TASK on r2SCAN+rVV10 geometries run on W/o-HfO2/W stack in short circuit ((001)-oriented Pca2_1 film, (110)-oriented metal), 8 cation planes thick, bcc W strained to fit the film, abrupt single-domain model, polarization counted from cubic fluorite, with 1 O added for each outermost cation at its top interface, polarized toward the top interface (remark: not checked against measurements) finished: out-of-plane electric field in the film (negative if it opposes the polarization) = 0.2 MV/cm
DFT-r2SCAN run on tetragonal GeO2, diffusion of the Nb_Ge-Vac_Ge complex, path: the lowest for long-range travel along one line, charge -3 (remark: a rival form or path lies close; not checked against measurements) finished: lowest principal value of the saddle's elastic dipole less the ground state's orientation average (positive if it expands the crystal) = 2.6 eV, middle principal value of the saddle's elastic dipole less the ground state's orientation average (positive if it expands the crystal) = 14.9 eV, highest principal value of the saddle's elastic dipole less the ground state's orientation average (positive if it expands the crystal) = 16.9 eV
DD-PBE0 on HSE06 geometries run on diamond-cubic Ge in Fd-3m, B on Ge's site next to S on Ge's site, at the measured lattice, charge 0, spin 1/2, about Cs symmetry, nucleus: Ge with 3 Ge at 2.42 to 2.43 Å, with the most spin finished: net spin on the atom (in its Voronoi cell) = 0.404 electrons
r2SCAN on HSE06 geometries run on h-BN in P6_3/mmc, B-on-N antisite (BN), at the measured lattice, charge +1, spin 1/2, about C1 symmetry, nucleus: N with 3 B at 1.44 to 1.47 Å, 2.81 Å from the atom with the most spin (remark: the state is in doubt; in a test radical the isotropic part was over 25% off the all-electron value) finished: isotropic ¹⁴N hyperfine coupling a = 10.0 MHz, axial ¹⁴N hyperfine coupling b (A∥ = a + 2b) = 2.61 MHz
r2SCAN on r2SCAN+rVV10 geometries run on hydroxylated (0001) surface of hexagonal La2O3 with 10.0 OH groups per nm², Cl atom (in AlCl; bonded to Al) of the adsorbed product of the step O-H* + O-AlMeCl* → (O)2AlCl* + CH4 (earlier: AlMe2Cl monomer binds at O-H and loses Me as CH4), coverage 0.83 per nm² (remark: one of several forms of this termination; the surface is metastable, as it has a lower form; the product may have lower forms) finished: Bader charge of Cl (ground state) = -0.85 e
DFT-PBEsol run on Ni in Fm-3m, unsupported (110) film with a thickness of 0.73 nm, made, 6 atomic layers finished: density of states at the Fermi level = 1.76 states/(eV atom)
transition-state theory on HSE06-D3(BJ)//r2SCAN+rVV10 run on GaF3(01-12) at its fivefold site, ligand transfer F* + BCl3 → Cl* + BFCl2, which hands Cl to a top Ga atom (originally bonded to 5 F; already with 2 Cl in place of as many F), 2.01 nm² cell (remark: r2SCAN+rVV10 missed its lab check on barriers; a higher saddle may lie on the way; other bonds change too; the saddle covers only a later part of the step) finished: log10 of the rate of crossing the barrier in s⁻¹ (from the gas at 1 Torr, per free site, 250 °C) = -6.9, log10 of the rate of crossing the barrier in s⁻¹ (from the gas at 1 Torr, per free site, 350 °C) = -5.6, log10 of the rate constant of crossing the barrier in s⁻¹ (from the adsorbed state, 150 °C) = -8.8, log10 of the rate constant of crossing the barrier in s⁻¹ (from the adsorbed state, 250 °C) = -4.6, log10 of the rate constant of crossing the barrier in s⁻¹ (from the adsorbed state, 350 °C) = -1.8
B3LYP-D4/C-PCM run on the first transition state in the aqueous cleavage of the Hf-N bond of HfF3-NHHf(OH)3 (a cluster model of the oxidised surface of a nitride of Hf) by HF2⁻, 3 further explicit waters, etchant at 1 mol/L, a path on which the metal first binds the new group; at this point: Hf-F forms finished: Hf-N distance (bond to the leaving group) = 2.258 Å, magnitude of the imaginary frequency = 61 cm-1, Hf-F distance (forming bond) = 3.398 Å, angle between the forming bond and the bond to the leaving group = 82 degrees
r2SCAN on HSE06 geometries run on α-Al2O3 in R-3c, Ag substitutional on Al (AgAl), charge +1, spin 1/2, about C1 symmetry, nucleus: O with 3 Al at 1.83 to 1.94 Å and 1 Ag at 2.07 Å, 2.07 Å from the atom with the most spin (remark: in a test radical the isotropic part was over 25% off the all-electron value) finished: isotropic ¹⁷O hyperfine coupling a = -68.4 MHz, axial ¹⁷O hyperfine coupling b (A∥ = a + 2b) = -38.3 MHz
binary-encounter-Bethe (BEB) theory on G0W0 levels//ωB97X-D3(BJ) run on gaseous Ir(hfac), name: (hexafluoroacetylacetonato)iridium (remark: not checked against measurements) finished: total electron-impact ionization cross section at 8 eV = 0.0285 Å², total electron-impact ionization cross section at 10 eV = 0.998 Å², total electron-impact ionization cross section at 12 eV = 2.25 Å², total electron-impact ionization cross section at 15 eV = 4.12 Å², total electron-impact ionization cross section at 20 eV = 8.09 Å², total electron-impact ionization cross section at 30 eV = 15.4 Å²
r2SCAN+rVV10 run on a free-standing (110) film of 8 cation layers cut from cubic (Fm-3m) ZrO2, with 3 H2O taken up on each face per 36 Å² cell (remark: not checked against measurements; the film left that phase as it relaxed, and what it became depends on the search; some molecules are loosely bound and turn easily; sensitive to the arrangement of H) finished: mean bond length of O bound to 3 cations (at the face with the higher vacuum level) = 2.08 Å, mean Bader charge of O bound to 3 cations (at the face with the higher vacuum level) = -1.32 e, mean bond length of OH bound to 1 cation (at the face with the higher vacuum level) = 2.02 Å, mean Bader charge of OH bound to 1 cation (at the face with the higher vacuum level) = -0.67 e, mean bond length of OH bound to 2 cations (at the face with the higher vacuum level) = 2.20 Å, mean Bader charge of OH bound to 2 cations (at the face with the higher vacuum level) = -0.70 e
HISS run on Si2N2O in Cmc21, Ni on Si's site, net spin 5 μB at charge +1 and 4 μB at charge 0 (remark: the spin is unsure; such values missed their lab check) finished: emission width at 0 K (electron capture at charge +1) = 0.65 eV